Simulation summary

Q: What does DFT (LDA) give for Sr<sub>2</sub>SH<sub>2</sub> (I4/mmm) (remark: doubtful)?
A: The hole effective mass m<sub>h</sub>* harmonically averaged over directions is 1.353 m₀.

Q: What does DFT-PBEsol give for Mg<sub>4</sub>SnSiO<sub>8</sub> (F-43m) (remark: doubtful)?
A: The hole effective mass m<sub>h</sub>* harmonically averaged over directions is 3.393 m₀.

Q: What does optB88-vdW give for GaNbO<sub>4</sub> (F-43m) (remark: doubtful)?
A: The hole effective mass m<sub>h</sub>* harmonically averaged over directions is 3.735 m₀.

Task: estimate the rVV10 result for ScBi<sub>3</sub>Se<sub>2</sub>Te<sub>4</sub> (Pm).
Answer: hole effective mass m<sub>h</sub>* harmonically averaged over directions 0.835 m₀, Voigt–Reuss–Hill shear modulus 18.51 GPa, Young's modulus (Voigt–Reuss–Hill average) 46.67 GPa, maximum phonon frequency at Γ (simulation cell) 200.4 cm⁻¹ and Poisson's ratio ν<sub>H</sub> in the Hill approximation 0.261

Task: estimate the DFT-HSE06 result for Rb<sub>2</sub>Na<sub>4</sub>Ag<sub>2</sub>SO<sub>3</sub> (Pm).
Answer: hole effective mass m<sub>h</sub>* harmonically averaged over directions 1.772 m₀, Voigt–Reuss–Hill shear modulus 13.51 GPa, Young's modulus (Voigt–Reuss–Hill average) 35.11 GPa, maximum phonon frequency at Γ (simulation cell) 576.5 cm⁻¹, Poisson's ratio ν<sub>H</sub> in the Hill approximation 0.299 and polycrystalline P-wave velocity 3.643 km/s

Q: What does DFT-PBEsol give for Cs<sub>2</sub>RbTlPd<sub>2</sub>S<sub>4</sub> (Cm) (remark: doubtful)?
A: The hole effective mass m<sub>h</sub>* harmonically averaged over directions is 1.096 m₀.

Q: What does DFT-r2SCAN give for Cs<sub>2</sub>KRbAu<sub>2</sub>P<sub>2</sub> (Pm) (remark: doubtful)?
A: The hole effective mass m<sub>h</sub>* harmonically averaged over directions is 1.382 m₀.

Task: estimate the OFR2 result for CaPb<sub>2</sub>WO<sub>6</sub> (C2/m).
Answer: hole effective mass m<sub>h</sub>* harmonically averaged over directions 0.807 m₀

Task: estimate the HLE17 result for TiRhP (F-43m).
Answer: hole effective mass m<sub>h</sub>* harmonically averaged over directions 0.654 m₀

Task: estimate the DFT-r2SCAN result for NaZnP (P6<sub>3</sub>/mmc).
Answer: hole effective mass m<sub>h</sub>* harmonically averaged over directions 0.238 m₀

Q: What does TASK give for SrCaAsCl (R3m)?
A: The hole effective mass m<sub>h</sub>* harmonically averaged over directions is 0.882 m₀.

Q: What does DFT-PBEsol give for Ca<sub>6</sub>HfS<sub>8</sub> (Fm-3m)?
A: The hole effective mass m<sub>h</sub>* harmonically averaged over directions is 0.601 m₀, the Voigt–Reuss–Hill shear modulus is 36.67 GPa, the Young's modulus (Voigt–Reuss–Hill average) is 89.96 GPa, the second-order elastic constant C<sub>11</sub> is 119.5 GPa and the second-order elastic constant C<sub>12</sub> is 22.48 GPa.

Q: What does PBEsol+U give for ScLiO<sub>2</sub> (R-3m) (remark: doubtful)?
A: The hole effective mass m<sub>h</sub>* harmonically averaged over directions is 1.110 m₀.

Task: estimate the DFT-r2SCAN result for Ca<sub>3</sub>SeO<sub>6</sub> (R-3).
Answer: hole effective mass m<sub>h</sub>* harmonically averaged over directions 2.312 m₀ and maximum phonon frequency at Γ (simulation cell) 738.2 cm⁻¹

Task: estimate the DFT-r2SCAN result for MnGa<sub>2</sub>S<sub>3</sub>O (P1) (remark: doubtful).
Answer: hole effective mass m<sub>h</sub>* harmonically averaged over directions 1.284 m₀

Task: estimate the DFT (LDA) result for PbMg<sub>4</sub>S<sub>3</sub>Se<sub>2</sub> (C2/m).
Answer: hole effective mass m<sub>h</sub>* harmonically averaged over directions 0.415 m₀

Q: What does rev-vdW-DF2 give for Y<sub>4</sub>TeSe<sub>3</sub>At<sub>4</sub> (Cm)?
A: The hole effective mass m<sub>h</sub>* harmonically averaged over directions is 0.487 m₀.

Task: estimate the DFT-PBEsol result for Ca<sub>2</sub>PdPtH<sub>8</sub> (C2/m).
Answer: hole effective mass m<sub>h</sub>* harmonically averaged over directions 0.569 m₀, Voigt–Reuss–Hill shear modulus 18.74 GPa, Young's modulus (Voigt–Reuss–Hill average) 49.75 GPa, maximum phonon frequency at Γ (simulation cell) 2095 cm⁻¹, E<sub>mix</sub> (ref. CaPtH<sub>4</sub> and CaPdH<sub>4</sub>, both Immm) 0.199 meV/atom and Poisson's ratio ν<sub>H</sub> in the Hill approximation 0.327

Task: estimate the DFT-r2SCAN result for Ca<sub>2</sub>Ge<sub>2</sub>TeSe<sub>3</sub> (Pm).
Answer: hole effective mass m<sub>h</sub>* harmonically averaged over directions 0.534 m₀, maximum phonon frequency at Γ (simulation cell) 224.4 cm⁻¹ and E<sub>mix</sub> (ref. CaGeTe<sub>2</sub> and CaGeSe<sub>2</sub>, both R-3m) 12.60 meV/atom

Q: What does DFT (LDA) give for GaGeO3 (P-31m)?
A: The hole effective mass m<sub>h</sub>* harmonically averaged over directions is 0.853 m₀, the Voigt–Reuss–Hill shear modulus is 62.63 GPa, the Young's modulus (Voigt–Reuss–Hill average) is 162.7 GPa, the second-order elastic constant C<sub>11</sub> is 284.4 GPa and the second-order elastic constant C<sub>12</sub> is 98.85 GPa.

Task: estimate the DFT-PBEsol result for Na<sub>3</sub>GaI<sub>4</sub> (I4/mmm).
Answer: hole effective mass m<sub>h</sub>* harmonically averaged over directions 0.307 m₀, Voigt–Reuss–Hill shear modulus 9.16 GPa, Young's modulus (Voigt–Reuss–Hill average) 23.49 GPa, second-order elastic constant C<sub>11</sub> 41.35 GPa, second-order elastic constant C<sub>12</sub> 6.26 GPa and second-order elastic constant C<sub>13</sub> 6.64 GPa

Task: estimate the SCAN+rVV10 result for HgSc4As4Se (No. 160).
Answer: hole effective mass m<sub>h</sub>* harmonically averaged over directions 0.595 m₀

Task: estimate the DFT-r2SCAN result for HfZrSiGeO8 (I-4m2).
Answer: hole effective mass m<sub>h</sub>* harmonically averaged over directions 2.785 m₀, maximum phonon frequency at Γ (simulation cell) 979.6 cm⁻¹ and E<sub>mix</sub> (ref. HfZrGe<sub>2</sub>O<sub>8</sub> and HfZrSi<sub>2</sub>O<sub>8</sub>, both I-4m2) 6.149 meV/atom

Task: estimate the GAM result for PbGe2SSeTe (I4mm).
Answer: hole effective mass m<sub>h</sub>* harmonically averaged over directions 0.221 m₀

Task: estimate the r2SCAN+D3(BJ)-ATM result for LaAsO<sub>3</sub> (R3m) (remark: doubtful).
Answer: hole effective mass m<sub>h</sub>* harmonically averaged over directions 4.584 m₀

Q: What does DFT-r2SCAN give for SnSbAsO<sub>6</sub> (P312)?
A: The hole effective mass m<sub>h</sub>* harmonically averaged over directions is 0.577 m₀.

Q: What does DFT-r2SCAN give for Cd<sub>5</sub>ZnTeS<sub>3</sub>Se<sub>2</sub> (Cm)?
A: The hole effective mass m<sub>h</sub>* harmonically averaged over directions is 0.332 m₀ and the E<sub>mix</sub> (ref. Cd<sub>5</sub>ZnS<sub>4</sub>Se<sub>2</sub> and Cd<sub>5</sub>ZnTe<sub>4</sub>Se<sub>2</sub>, both Cm) is 24.53 meV/atom.

Task: estimate the DFT-PBEsol result for Pb2GeS2Se (I4/mmm) (remark: doubtful: the gap is so narrow that the bands may be inverted).
Answer: hole effective mass m<sub>h</sub>* harmonically averaged over directions 0.123 m₀

Task: estimate the DFT-PBEsol result for CdPbSeTe (P3m1).
Answer: hole effective mass m<sub>h</sub>* harmonically averaged over directions 0.601 m₀

Task: estimate the DFT-HSE06 result for InGa<sub>3</sub>As<sub>2</sub>Sb<sub>2</sub> (Amm2) (remark: doubtful: the gap is so narrow that the bands may be inverted).
Answer: hole effective mass m<sub>h</sub>* harmonically averaged over directions 0.074 m₀

Task: estimate the TASK result for Fr2Tl3InCl6 (Amm2).
Answer: hole effective mass m<sub>h</sub>* harmonically averaged over directions 0.839 m₀

Q: What does DFT (LDA) give for Mg<sub>3</sub>Ge<sub>2</sub>ZnO<sub>6</sub> (Pm)?
A: The hole effective mass m<sub>h</sub>* harmonically averaged over directions is 2.370 m₀.